First-principles data

crystal; space group; system; functional; workfunction [eV]
calcium germanide CaGe3; -; slab cut parallel to the (101) plane, about 13 Å thick; DFT (r2SCAN); 4.24
Hf-Ir-Au compound Hf4IrAu; P4/mmm; (1 1 0) surface plane, 4.6 Å film; r2SCAN+D3(BJ); 4.01